Computed values

marcasite-type CuSe2 (010)/tetragonal Cu2HgGeS4 (110) / r²SCAN+rVV10 / minimum distance across the interface d_min: 2.33 Å / interface dipole: 0.07 eV
hexagonal NiSb (10-11)/hexagonal WS2 (0001) / r²SCAN+rVV10 / minimum distance across the interface d_min: 2.13 Å / interface dipole: -0.23 eV
Pnma Co2Si(001) on P42/mnm Bi2MgO6(101) / r²SCAN+rVV10 / minimum distance across the interface d_min: 1.65 Å / interface dipole: -1.59 eV
chalcopyrite ZnSnSb2 (100)/zinc-blende AlSb (100), lattice match 2 / r²SCAN+rVV10 / closest atomic contact across the interface: 2.63 Å
L12 ScRh3 (100)/trigonal La2O3 (0001) / r²SCAN+rVV10 / minimum distance across the interface d_min: 2.09 Å / interface dipole: 1.77 eV
I4/mmm NbGa3(101) on F-43m AlSb(110) / r²SCAN+rVV10 / minimum distance across the interface d_min: 2.51 Å / interface dipole: 0.05 eV
orthorhombic PtSi (011)/tetragonal BaO2 (110) / r²SCAN+rVV10 / minimum distance across the interface d_min: 1.60 Å / interface dipole: 3.29 eV
cubic ScAs (100)/hexagonal MoSe2 (0001) / r²SCAN+rVV10 / minimum distance across the interface d_min: 3.52 Å / interface dipole: -0.06 eV
hexagonal Ti (0001)/cubic RbCl (100) / r²SCAN+rVV10 / minimum distance across the interface d_min: 2.63 Å / interface dipole: 3.65 eV
I4/mcm Mo2B(101) on P-3m1 MgI2(0001) / r²SCAN+rVV10 / minimum distance across the interface d_min: 2.82 Å / interface dipole: 1.14 eV
R-3 Pd20Te7(11-20) on P-3m1 La2O3(0001) / r²SCAN+rVV10 / minimum distance across the interface d_min: 2.18 Å / interface dipole: 1.07 eV
hexagonal Ru (10-10)/tetragonal BPO4 (100) / r²SCAN+rVV10 / minimum distance across the interface d_min: 2.24 Å / interface dipole: 0.87 eV